We ran DFT-PBE on ZrSiC2 [P63mc] (remark: without LO-TO splitting) and found that its highest-frequency Γ mode without LO–TO splitting is 784 cm⁻¹.

When rock salt beryllium telluride is calculated with PET-OMAD-S (machine-learned potential), the E_f is 0.08 eV per atom.

We ran DFT-PBEsol on InScAl2O6 [P2_1/c] and found that its harmonic mean of the directional hole effective masses is 1.463 m_e.

We ran PET-OMat-S (machine-learned potential) on InGaAl2Se6 [R3] and found that its average volume per atom is 22.8 Å^3/atom.

When Pd2AuBi [Fm-3m] is calculated with DFT-PBEsol, the density of states within about 0.2 eV of the Fermi energy is 0.370 states/eV per atom, the Fermi velocity averaged over the Fermi surface is 7.797 10⁵ m/s, the isotropic shear modulus μ (Hill approximation) is 25.98 GPa, the VRH Young's modulus is 73.58 GPa, the C11 is 159.2 GPa and the C12 is 139.6 GPa.

We ran DFT-HSE06 on Pb2InNbO6 [Amm2] (-1% biaxial strain in the (100) plane) and found that its calculated lowest direct bandgap is 4.021 eV.

When Nb5N6 [P6_3/mcm] is calculated with optB88-vdW, the density of states within about 0.4 eV of the Fermi energy is 0.317 states/eV per atom.

When TaWMoS6 [P3m1] (+1.5% biaxial strain in the (0001) plane) is calculated with r2SCAN+D3(BJ), the density of states within about 0.2 eV of the Fermi energy is 0.261 states/eV per atom, the total energy per atom referenced to zero strain is 7.464 meV per atom and the average in-plane normal stress (+ tensile, − compressive) is 4.216 GPa.

We ran MACE-MPA-0 (machine-learned potential) on MoNi [P4/mmm] (+0.8% isotropic strain within the (001) plane) and found that its average volume per atom is 13.3 Å^3/atom.

We ran PBE+U on ScLaBiFeO6 [R3] (remark: not the ground state) and found that its magnetic moment per atom is 0.50 Bohr magnetons per atom.

We ran DFT-r2SCAN on K3NiVO4 [Cmcm] and found that its magnetic moment per atom is 0.14 Bohr magnetons per atom.

When AlTaRuCo5 [Pmm2] is calculated with MACE-MPA-0 (machine-learned potential) (remark: without LO-TO splitting), the highest-frequency Γ mode without LO–TO splitting is 312 cm⁻¹.

We ran DFT-PBE on a sheet of NbMo2S3Se3 (+1% biaxial strain in its plane) and found that its density of states within about 0.2 eV of the Fermi energy is 0.368 states/eV per atom, its total energy per atom referenced to zero strain is 2.239 meV per atom and its mean in-plane 2D stress (positive = tensile) is 1.286 N/m.

We ran PBE+D3(BJ) on CdZnO2 [Pmc2_1] (+2.25% isotropic strain within the (010) plane) and found that its average volume per atom is 14.4 Å^3/atom.

We ran revPBE+D3(BJ) on Al3PAs2 [Imm2] (at 6 GPa) and found that its lowest zone-center optical phonon frequency (negative if imaginary) is 83.05 cm⁻¹.

When In4PAs3 [P-43m] (+1.6% [111] uniaxial strain) is calculated with MS2, the total energy per atom referenced to zero strain is 2.124 meV per atom and the uniaxial tensile stress (negative in compression) is 1.562 GPa.

When Ta2WRu9 [P4/mmm] (under biaxial strain of +1% in the (001) plane, other dimensions fixed) is calculated with DFT-PBEsol, the density of states within about 0.4 eV of the Fermi energy is 1.040 states/eV per atom, the total energy per atom referenced to zero strain is 5.997 meV per atom and the average in-plane normal stress (+ tensile, − compressive) is 6.742 GPa.

We ran DFT (LDA) on Tl2Al5 [C2/m] and found that its density of states within about 0.2 eV of the Fermi energy is 0.382 states/eV per atom.

When Mn2AlP2 [Cmmm] is calculated with DFT-PBE, the average volume per atom is 15.7 Å^3/atom.

We ran WC on SnGeSi2O8 [Cmm2] and found that its electron band mass is 0.30 m_e.

When Hf2WMo3N6 [P3m1] is calculated with TPSS, the density of states within about 0.4 eV of the Fermi energy is 0.357 states/eV per atom.

We ran DFT-r2SCAN on Ta7NbC2N2 [Pm] (-3.6% isotropic strain within the (010) plane) and found that its d_max from C to its first coordination shell is 2.182 Å and its strain perpendicular to the (010) plane is 2.782 %.

When AlB3N4 [R3m] (at 0.5 GPa) is calculated with rVV10, the volumetric change is -1.613 %.

We ran PET-MAD-S 1.6 (machine-learned potential) on Li8HfO6 [R-3] (pressure: 9 GPa) and found that its average volume per atom is 8.1 Å^3/atom.